{"compound": "orthorhombic Mo2C (molybdenum hemicarbide)", "space_group": "Pbcn, no. 60", "system": "Rh impurity, chemical-potential range limited by precipitation of the pure elements or by vacancies forming spontaneously, without other compounds as competing phases", "method": "r²SCAN", "remark": "not checked against measurements", "equilibrium activation energy of diffusion as an interstitial, from its most stable site (Mo-rich) [eV]": 4.96, "equilibrium activation energy of diffusion as an interstitial, from its most stable site (C-rich) [eV]": 5.21}
{"compound": "the reaction CH3CHCHC(CH3)O* → CH3CCHC(CH3)O* + H* on Al/Cu-terminated θ-CuAl2(101)", "method": "RPBE//rev-vdW-DF2", "activation barrier from the adsorbed reactant [eV]": 1.20, "energy of the transition state relative to the gas-phase reactant [eV]": 0.65}
{"compound": "rs-AlN with 16.7 cation% Ga and 16.7 cation% Gd", "system": "zero stress, one Al32Ga8Gd8N48 special quasirandom structure (SQS)", "method": "r²SCAN", "remark": "the same calculation in r2SCAN+rVV10 missed its lab check", "energy relative to the wurtzite phase [meV per formula unit]": 490.4}
{"compound": "aqueous etch step in which HF2⁻ breaks the Si-O bond of the Ga-silicate cluster Si(OH)3-OGa(OH)2(H2O)", "system": "3 added explicit waters, c(etchant) = 1 mol/L, along the associative path", "method": "LC-ωPBE-D3(BJ)/SMD//B3LYP-D4", "remark": "this method missed its lab check; the metal has fewer neighbors than in many solids, so may react far more easily than its film; the metal may hold too few waters; forms with a further bridge, which can be much lower, were left out", "Gibbs energy barrier at 25 °C (largest rise from the reactants or any minimum reached first) [kJ/mol]": 42.2, "log10 of the Eyring rate per bond in s⁻¹ (25 °C, 1 mol/L of etchant)": 5.4}
{"compound": "Mo/o-ZrO2/Mo stack in short circuit ((001)-oriented Pca2_1 film, (110)-oriented metal)", "system": "abrupt single-domain model, 8 cation planes across the film, bcc Mo lattice-matched to the film by strain, cubic fluorite as the polarization reference", "method": "LDA on r2SCAN+rVV10 geometries", "remark": "the same calculation in r2SCAN+rVV10 missed its lab check; includes any change in the interface's bonding", "change in the electron barrier on polarization switching (pointing away from the electrode minus toward it) [eV]": 0.03}
{"compound": "α-aluminum(III) oxide", "system": "substitutional Ta on the Al site, N↑ − N↓ equivalent to 2 μB at q = 0 and 3 μB at q = -1", "method": "HSE", "mass-weighted displacement ΔQ between the charge states (0/-1) [amu^½ Å]": 1.07, "largest displacement of an atom between the charge states (0/-1) [Å]": 0.08}
{"compound": "single Mg adatom at an A step (with a square microfacet) of Ti(0001)", "method": "GGA-PBEsol", "energy at the step's foot relative to the terrace [eV]": -0.267}
{"compound": "reaction Co(iPr-amd)2* → Co(iPr-amd)* + iPr-amd* on Si-terminated CoSi2(111) precovered with 2.0 N(CH3)2 per nm²", "system": "1.49 nm² cell, iPr-amd: N,N'-diisopropylacetamidinate", "method": "RPBE//rev-vdW-DF2", "remark": "a lower path may have been missed; only an estimate, as no saddle converged; may be bound too weakly, as this method favours another spin", "energy of the transition state relative to the gas-phase reactant [eV]": 3.39}
{"compound": "Br/Si(100)-(2×1) (two Br per dimer, one on each atom)", "system": "recoil ejection of SiBr from the surface, SiBr with 3 Si-Si bonds to the surface given a translational kick straight out along the normal, its Si starting 2.10 Å under the highest atom, in a 1.18 nm² cell at 0 K", "method": "r2SCAN molecular dynamics", "remark": "not checked against measurements", "outward kinetic energy left to the SiBr once it has escaped (estimated after a recoil of 17.36 eV) [eV]": 7.81}
{"compound": "Ga-Zn-O in the amorphous phase (Ga:Zn at. ratio 1:2)", "system": "Zn atom (bonded to 4 O; 3.35 Å from the defect) at an O vacancy holding one H (charge -1; as H on metal; the missing O was bonded to 1 Ga and 2 Zn; nearest metals Zn at 1.4 Å, Ga at 1.6 Å, Zn at 2.3 Å, Zn at 3.2 Å and Zn at 3.3 Å)", "method": "LAK on r2SCAN geometries", "remark": "such values missed their lab check; a learned potential made the glass; metals trap two of the electrons, and in HSE06 such forms are almost never as stable as charge +1", "quadrupole coupling C_Q of ⁶⁷Zn [MHz]": 32.5}
{"compound": "MgO(111) fluorinated to 13.1 bridging F per nm², then loaded with 8.7 adsorbed HF per nm²", "system": "removal of one surface atom as MgF2(g), periodic surface cell, 0.92 nm² in area", "method": "rev-vdW-DF2//r2SCAN+rVV10", "remark": "not checked against measurements; a rebuilt layer, which a real surface needn't reach; an upper bound", "removal energy (at the easiest site found, with any ligands taken from the surface) [eV]": 4.60}
{"compound": "gas-phase dissociation La(NMe2)2(OH) → La(NMe2)(OH) + NMe2", "method": "PBE0-D3(BJ)//ωB97X-D3(BJ)", "remark": "not checked against measurements", "bond dissociation energy at 0 K [eV]": 3.20}
{"compound": "GeSe with an amorphous structure", "system": "reaction Ge-Se + NH3 → Ge-NH2 + H-Se of one molecule with one Ge-Se bond, at one Ge–Se bond (2.43 Å) chosen for its low-lying transition state, where the attacked Ge has 2 Se and 2 Ge neighbors and the leaving Se has 2 Ge neighbors and a bond angle of 94°", "method": "PBE0-D3(BJ) on r2SCAN+rVV10 geometries", "remark": "not checked against measurements; a learned potential made the glass", "energy of the molecule beside the bond before it reacts (relative to the free gas and the empty glass) [eV]": -0.42}
{"compound": "pristine (10-10) surface of wurtzite ZnO", "system": "ordered monolayer of the alcohol C4H10O (R-OH → RO* + H*, R = butyl, H* on a surface anion), 3.98 molecules per square nanometre, with 2 in the computational cell", "method": "optB88-vdW on rev-vdW-DF2 geometries", "remark": "not checked against measurements; protons moved, so the layer isn't quite the equation's product", "reaction energy per molecule (from the uncoated surface and the gas, negative if favourable) [eV]": -1.85}
{"compound": "gaseous AsH(OiPr)2", "system": "name: diisopropoxyarsine", "method": "binary-encounter-Bethe (BEB) theory on G0W0 levels//ωB97X-D3(BJ)", "remark": "not checked against measurements", "total electron-impact ionization cross section at 70 eV [Å²]": 25.0, "total electron-impact ionization cross section at 100 eV [Å²]": 24.5, "total electron-impact ionization cross section at 200 eV [Å²]": 19.5, "total electron-impact ionization cross section at 500 eV [Å²]": 11.5, "total electron-impact ionization cross section at 1000 eV [Å²]": 6.96}
{"compound": "transition structure for RhH(CH2CHCH2)(SiCl3)(CO)2 formation from Rh(CH2CHCH2)(CO)2 and SiHCl3 by gas-phase oxidative addition", "system": "singlet reaction channel", "method": "ωB97X-D3(BJ)", "Si-H distance (breaking bond) [Å]": 1.50, "Si-H Mayer bond order (breaking bond)": 0.78, "Rh-Si distance (forming bond) [Å]": 2.84, "Rh-Si Mayer bond order (forming bond)": 0.24, "Rh-H distance (forming bond) [Å]": 1.89, "Rh-H Mayer bond order (forming bond)": 0.18}